Computed values

When IO2RaSb in Cmcm, #63 is calculated with r2SCAN+rVV10 shifted to the HSE06 gap, the onset of direct absorption at 1 per μm is 4.15 eV, the calculated onset above band gap is 0.73 eV, the onset of direct absorption at 10 per μm is 4.82 eV, the direct absorption at 589 nm is 0.00 per μm and the efficiency of an ideal solar cell 0.5 μm thick by direct absorption is 0.2 %. When CdSO3 in R-3 is calculated with r2SCAN shifted to the HSE06 gap, the onset of direct absorption at 1 per μm is 4.93 eV, the calculated onset above band gap is 0.23 eV, the onset of direct absorption at 10 per μm is 5.67 eV, the direct absorption at 589 nm is 0.00 per μm and the efficiency of an ideal solar cell 0.5 μm thick by direct absorption is 0.0 %. When C12H15ClO3 in P-1, #2 is calculated with r2SCAN+rVV10 shifted to the HSE06 gap, the onset of direct absorption at 1 per μm is 4.07 eV, the calculated onset above band gap is 0.06 eV, the onset of direct absorption at 10 per μm is 4.07 eV, the direct absorption at 589 nm is 0.00 per μm and the efficiency of an ideal solar cell 0.5 μm thick by direct absorption is 0.0 %. When CaClI in C2/m, #12 is calculated with r2SCAN+rVV10 shifted to the HSE06 gap, the onset of direct absorption at 1 per μm is 5.61 eV, the calculated onset above band gap is 0.34 eV, the onset of direct absorption at 10 per μm is 5.79 eV, the direct absorption at 589 nm is 0.00 per μm and the efficiency of an ideal solar cell 0.5 μm thick by direct absorption is 0.0 %. When Ca2SnBr6 in P-31m is calculated with r2SCAN+rVV10 shifted to the HSE06 gap, the onset of direct absorption at 1 per μm is 3.92 eV, the calculated onset above band gap is 0.04 eV, the onset of direct absorption at 10 per μm is 4.34 eV, the direct absorption at 589 nm is 0.00 per μm and the efficiency of an ideal solar cell 0.5 μm thick by direct absorption is 0.1 %. We ran r2SCAN+rVV10 shifted to the HSE06 gap on C16H13FO3S in P-1 and found that its onset of direct absorption at 1 per μm is 4.31 eV, its calculated onset above band gap is 0.05 eV, its onset of direct absorption at 10 per μm is 4.43 eV, its direct absorption at 589 nm is 0.00 per μm and its efficiency of an ideal solar cell 0.5 μm thick by direct absorption is 0.0 %. When F6SrTe in C2/m, #12 is calculated with r2SCAN shifted to the HSE06 gap, the onset of direct absorption at 1 per μm is 5.03 eV, the calculated onset above band gap is 0.10 eV, the onset of direct absorption at 10 per μm is 5.07 eV, the direct absorption at 589 nm is 0.00 per μm and the efficiency of an ideal solar cell 0.5 μm thick by direct absorption is 0.0 %. We ran r2SCAN shifted to the HSE06 gap on AsO5RbTi in Pna21, #33 and found that its onset of direct absorption at 1 per μm is 4.86 eV, its calculated onset above band gap is 0.02 eV, its onset of direct absorption at 10 per μm is 4.95 eV, its direct absorption at 589 nm is 0.00 per μm and its efficiency of an ideal solar cell 0.5 μm thick by direct absorption is 0.0 %. We ran r2SCAN shifted to the HSE06 gap on BC4KN4 in I41/a, #88 and found that its onset of direct absorption at 1 per μm is 7.90 eV, its calculated onset above band gap is 0.05 eV, its onset of direct absorption at 10 per μm is 8.01 eV, its direct absorption at 589 nm is 0.00 per μm and its efficiency of an ideal solar cell 0.5 μm thick by direct absorption is 0.0 %. When CuMgO7P2 in P-1, #2 is calculated with r2SCAN shifted to the HSE06 gap, the onset of direct absorption at 1 per μm is 4.27 eV, the calculated onset above band gap is 0.06 eV, the onset of direct absorption at 10 per μm is 4.47 eV, the direct absorption at 589 nm is 0.00 per μm and the efficiency of an ideal solar cell 0.5 μm thick by direct absorption is 0.0 %. When AuF4Li in C2/c, #15 is calculated with r2SCAN shifted to the HSE06 gap, the onset of direct absorption at 1 per μm is 4.72 eV, the calculated onset above band gap is 0.37 eV, the onset of direct absorption at 10 per μm is 6.45 eV, the direct absorption at 589 nm is 0.00 per μm and the efficiency of an ideal solar cell 0.5 μm thick by direct absorption is 0.0 %. When C16H15FO4 in P-1, #2 is calculated with r2SCAN+rVV10 shifted to the HSE06 gap, the onset of direct absorption at 1 per μm is 3.42 eV, the calculated onset above band gap is 0.10 eV, the onset of direct absorption at 10 per μm is 3.45 eV, the direct absorption at 589 nm is 0.00 per μm and the efficiency of an ideal solar cell 0.5 μm thick by direct absorption is 1.6 %. We ran r2SCAN+U+rVV10 shifted to the HSE06 gap on MgV6O5F19 in P1 and found that its onset of direct absorption at 1 per μm is 2.76 eV, its calculated onset above band gap is 0.03 eV, its onset of direct absorption at 10 per μm is 3.45 eV, its direct absorption at 589 nm is 0.00 per μm and its efficiency of an ideal solar cell 0.5 μm thick by direct absorption is 2.9 %. We ran r2SCAN shifted to the HSE06 gap on AcCuIO6 in C2, #5 and found that its onset of direct absorption at 1 per μm is 3.50 eV, its calculated onset above band gap is 0.00 eV, its onset of direct absorption at 10 per μm is 3.54 eV, its direct absorption at 589 nm is 0.00 per μm and its efficiency of an ideal solar cell 0.5 μm thick by direct absorption is 1.1 %. We ran r2SCAN+U+rVV10 shifted to the HSE06 gap on NaAgMnBr4 in Imma and found that its onset of direct absorption at 1 per μm is 4.23 eV, its calculated onset above band gap is 0.67 eV, its onset of direct absorption at 10 per μm is 4.76 eV, its direct absorption at 589 nm is 0.00 per μm and its efficiency of an ideal solar cell 0.5 μm thick by direct absorption is 0.1 %. When Nb6O16Sr in Amm2, #38 is calculated with r2SCAN shifted to the HSE06 gap, the onset of direct absorption at 1 per μm is 3.89 eV, the calculated onset above band gap is 0.76 eV, the onset of direct absorption at 10 per μm is 4.12 eV, the direct absorption at 589 nm is 0.00 per μm and the efficiency of an ideal solar cell 0.5 μm thick by direct absorption is 0.1 %. We ran r2SCAN+rVV10 shifted to the HSE06 gap on C4HBr2NO2 in P21/c, #14 and found that its onset of direct absorption at 1 per μm is 2.97 eV, its calculated onset above band gap is 0.01 eV, its onset of direct absorption at 10 per μm is 3.33 eV, its direct absorption at 589 nm is 0.00 per μm and its efficiency of an ideal solar cell 0.5 μm thick by direct absorption is 4.9 %. We ran r2SCAN+U shifted to the HSE06 gap on F6MgSrV in P-31c, #163 and found that its onset of direct absorption at 1 per μm is 6.34 eV, its calculated onset above band gap is 2.77 eV, its onset of direct absorption at 10 per μm is 9.47 eV, its direct absorption at 589 nm is 0.00 per μm and its efficiency of an ideal solar cell 0.5 μm thick by direct absorption is 0.0 %. We ran r2SCAN+rVV10 shifted to the HSE06 gap on AgTaCl6 in R-3 and found that its onset of direct absorption at 1 per μm is 3.11 eV, its calculated onset above band gap is 0.04 eV, its onset of direct absorption at 10 per μm is 3.18 eV, its direct absorption at 589 nm is 0.00 per μm and its efficiency of an ideal solar cell 0.5 μm thick by direct absorption is 3.4 %. We ran r2SCAN+rVV10 shifted to the HSE06 gap on Br3PbTl in R3c, #161 and found that its onset of direct absorption at 1 per μm is 3.38 eV, its calculated onset above band gap is 0.04 eV, its onset of direct absorption at 10 per μm is 3.71 eV, its direct absorption at 589 nm is 0.00 per μm and its efficiency of an ideal solar cell 0.5 μm thick by direct absorption is 1.7 %. We ran r2SCAN shifted to the HSE06 gap on Al2Cs2O10Si3 in Fdd2, #43 and found that its onset of direct absorption at 1 per μm is 7.55 eV, its calculated onset above band gap is 0.96 eV, its onset of direct absorption at 10 per μm is 8.34 eV, its direct absorption at 589 nm is 0.00 per μm and its efficiency of an ideal solar cell 0.5 μm thick by direct absorption is 0.0 %. We ran r2SCAN+U shifted to the HSE06 gap on grattarolaite (Fe3O3(PO4)) in R3m and found that its onset of direct absorption at 1 per μm is 3.95 eV, its calculated onset above band gap is 0.11 eV, its onset of direct absorption at 10 per μm is 4.27 eV, its direct absorption at 589 nm is 0.00 per μm and its efficiency of an ideal solar cell 0.5 μm thick by direct absorption is 0.1 %. We ran r2SCAN+U shifted to the HSE06 gap on apatite-type Ba5FMn3O12 and found that its onset of direct absorption at 1 per μm is 3.65 eV, its calculated onset above band gap is 0.01 eV, its onset of direct absorption at 10 per μm is 3.86 eV, its direct absorption at 589 nm is 0.00 per μm and its efficiency of an ideal solar cell 0.5 μm thick by direct absorption is 0.7 %. We ran r2SCAN shifted to the HSE06 gap on RbKNpO4 in I4mm and found that its onset of direct absorption at 1 per μm is 4.41 eV, its calculated onset above band gap is 0.88 eV, its onset of direct absorption at 10 per μm is 4.50 eV, its direct absorption at 589 nm is 0.00 per μm and its efficiency of an ideal solar cell 0.5 μm thick by direct absorption is 0.0 %. When BaGe2O5 in Cmce, #64 is calculated with r2SCAN shifted to the HSE06 gap, the onset of direct absorption at 1 per μm is 4.21 eV, the calculated onset above band gap is 0.29 eV, the onset of direct absorption at 10 per μm is 5.90 eV, the direct absorption at 589 nm is 0.00 per μm and the efficiency of an ideal solar cell 0.5 μm thick by direct absorption is 0.0 %. We ran r2SCAN shifted to the HSE06 gap on Cm(OH)2F in P21/m, #11 and found that its onset of direct absorption at 1 per μm is 6.03 eV, its calculated onset above band gap is 0.53 eV, its onset of direct absorption at 10 per μm is 6.51 eV, its direct absorption at 589 nm is 0.00 per μm and its efficiency of an ideal solar cell 0.5 μm thick by direct absorption is 0.0 %. When Rb2LiVO4 in Cmc21 is calculated with r2SCAN shifted to the HSE06 gap, the onset of direct absorption at 1 per μm is 5.68 eV, the calculated onset above band gap is 0.06 eV, the onset of direct absorption at 10 per μm is 5.77 eV, the direct absorption at 589 nm is 0.00 per μm and the efficiency of an ideal solar cell 0.5 μm thick by direct absorption is 0.0 %. When C13H22O5 in P-1, #2 is calculated with r2SCAN+rVV10 shifted to the HSE06 gap, the onset of direct absorption at 1 per μm is 6.73 eV, the calculated onset above band gap is 0.31 eV, the onset of direct absorption at 10 per μm is 7.87 eV, the direct absorption at 589 nm is 0.00 per μm and the efficiency of an ideal solar cell 0.5 μm thick by direct absorption is 0.0 %. When baghdadite (Ca3O9Si2Zr) is calculated with r2SCAN shifted to the HSE06 gap, the onset of direct absorption at 1 per μm is 6.55 eV, the calculated onset above band gap is 0.22 eV, the onset of direct absorption at 10 per μm is 6.89 eV, the direct absorption at 589 nm is 0.00 per μm and the efficiency of an ideal solar cell 0.5 μm thick by direct absorption is 0.0 %.